First-principles data

Calculations on Mo3ReS8 (space group P-6m2) (-4.5% uniaxial strain along [1-100]) with PBE+D3(BJ) yield a cell volume per atom of 16.7 Å^3/atom. Calculations on Rb4Mn3CuF12 (space group Amm2) with PBE+U yield an E_f of -2.86 eV/atom. Calculations on NiPtSi₂ (space group No. 31) (uniaxial strain ∥ [010]: -0.5%) with GGA-PBEsol yield a maximum distance from Pt to its first-shell neighbors of 2.797 Å and an average transverse strain of 0.180 %. With GGA-PBEsol, we obtain for anti-Ruddlesden-Popper Ca4Sb2O (space group I4/mmm) (+1.6% biaxial strain in the (001) plane) (remark: doubtful) a mean high-frequency relative permittivity of 9.784 and a polarization-averaged long-wavelength refractive index of 3.128. Calculations on Zr4TiN5 (space group C2/m) (+1.5% biaxial strain in the (001) plane) with GGA-PBE yield a DOS near E_F (about ±0.2 eV) of 0.397 states/eV per atom, an E_strain of 7.917 meV per atom and a mean biaxial stress (tension positive) of 7.071 GPa. Calculations on KTaO3 (space group Pm-3m) (-0.8% biaxial strain in the (001) plane) with GGA-PBEsol (remark: without LO-TO splitting) yield a highest optical phonon frequency at Γ of 562 cm-1. Experimentally, unstrained KTaO3 (cubic perovskite, Pm-3m) has a highest zone-centre phonon of 838 cm⁻¹ (295 K, infrared reflectance). Calculations on ordered W₀.₂₅Mo₀.₇₅S₂ (space group No. 25) (biaxial ε_∥ = +2%, (010) plane) with rev-vdW-DF2 yield an orientationally averaged effective hole mass (harmonic average) of 0.677 m₀, an E_strain of 11.49 meV per atom and a mean biaxial stress (tension positive) of 5.155 GPa. With vdW-DF-C09, we obtain for dirhodium phosphide (Rh₂P) (space group No. 62) (remark: doubtful) a DOS near E_F (about ±0.4 eV) of 0.636 states/eV per atom. Calculations on Ta₃SbO₁₀ (space group No. 6) with GGA-PBE yield an electron band mass of 0.98 m₀. Calculations on Al₂TiLa₃O₉ (space group No. 65) (biaxial ε_∥ = -0.8%, (001) plane) with r²SCAN yield a maximum distance from Ti to its first-shell neighbors of 1.977 Å and a lattice strain Δd/d_0 of the (001) planes of 0.635 %. Calculations on an isolated sheet of stannic sulfide (SnS₂) with PET-OMAD-S (machine-learned potential) yield a mean 2D Young's modulus of 84.74 N/m. Calculations on WMoTe4 (space group P-3m1) with rev-vdW-DF2 yield a cell volume per atom of 25.4 Å^3/atom. Calculations on W2TeO9 (space group Cmmm) (+1.5% shear strain between [001] and [010]) with GGA-PBE yield an avg. NN distance r_NN of 1.917 Å, a distance from tungsten to the closest atom in its first coordination shell of 1.915 Å and a maximum distance from W to its first-shell neighbors of 1.920 Å. Calculations on VMnN₂Br₂ (space group No. 187) (biaxial ε_∥ = -0.75%, (0001) plane) with rev-vdW-DF2 yield a theoretical E_g of 0.00 eV. With HSE06@PBE, we obtain for an isolated sheet of ordered W₀.₅Mo₀.₅O₂ an electron affinity of 4.91 eV. With LDA, we obtain for MnCrSe₂ (space group No. 44) a total magnetic moment per atom of 1.87 μB per atom. With RPBE, we obtain for InPdLi₂ (space group No. 216) (uniaxial strain ∥ [111]: +1%) a cell volume per atom of 17.4 Å^3/atom. With GGA-PBE, we obtain for VWO5 (space group I4mm) (at 6 GPa) an a of 5.104 Å, a length of lattice vector c of 8.685 Å, a crystal density of 4.620 g/cm^3 and an avg. NN distance r_NN of 1.803 Å. With GGA-PBEsol, we obtain for AlFeLa₂O₆ (space group No. 148) an E_f of -2.94 eV/atom. With GGA-PBE, we obtain for Ti₂SrCaO₆ (space group No. 123) a cell volume per atom of 12.0 Å^3/atom. With PBEsol0, we obtain for ordered In₀.₅Al₀.₅N (space group No. 123) a theoretical minimum vertical band gap of 4.288 eV. When In0.5Al0.5N (alloy, wurtzite, P63mc) is measured, the optical gap is 2.56 eV (film, sputtered on sapphire, degenerate n-type 10^20-10^21 cm-3, Burstein-Moss shifted). With LDA, we obtain for platinum ditelluride (PtTe₂) (space group No. 164) a DOS near E_F (about ±0.2 eV) of 0.430 states/eV per atom and an average electron speed at the Fermi level of 5.567 10⁵ m/s. With MACE-MPA-0 (machine-learned potential), we obtain for PdRuMn₆ (space group No. 187) (remark: without LO-TO splitting) a highest optical phonon frequency at Γ of 216 cm-1. Calculations on Sn₂Cd₂S₃Se (space group No. 8) (under 6 GPa) with GGA-PBEsol yield a theoretical E_g of 0.00 eV. Calculations on orthorhombic perovskite calcium titanium trioxide (+1% uniaxial deformation along [001], cell otherwise fixed) with GGA-PBEsol yield an avg. NN distance r_NN of 2.029 Å, a distance from calcium to the closest atom in its first coordination shell of 2.335 Å and a maximum distance from Ca to its first-shell neighbors of 2.671 Å. Calculations on NbTaSi4 (space group Pmma) with SevenNet-0 (machine-learned potential) (remark: without LO-TO splitting) yield a highest optical phonon frequency at Γ of 348 cm-1. With GGA-PBEsol, we obtain for GaAl₂InSc₄N₈ (space group No. 10) (+2% uniaxial deformation along [010], cell otherwise fixed) (remark: doubtful) an electron band mass of 0.28 m₀. With GGA-PBEsol, we obtain for Na2Be3S4 (space group P-6m2) (+2.4% biaxial strain in the (0001) plane) an E_strain of 10.28 meV per atom and a mean biaxial stress (tension positive) of 3.435 GPa. Calculations on ordered Si₂.₅Ge₀.₅N₄ (space group No. 6) (biaxial ε_∥ = -3%, (001) plane) with r²SCAN (remark: doubtful) yield an orientationally averaged effective hole mass (harmonic average) of 1.354 m₀ and an E_strain of 30.42 meV per atom. With r²SCAN, we obtain for an isolated sheet of NbReS₂Te₂ (remark: doubtful) an ionization energy of 4.45 eV. With PBE+D3(BJ), we obtain for TiReS2Se2 (space group R3m) (on the lattice of WReS2Se2) a DOS near E_F (about ±0.2 eV) of 0.809 states/eV per atom. With GGA-PBE, we obtain for hcp nickel (space group No. 194) (alternating spin-up and spin-down (0001) planes) a total magnetic moment per atom of 0.00 μB per atom. In experiments on Ni (Fm-3m), the saturation moment per atom is 0.6 μB (bulk value).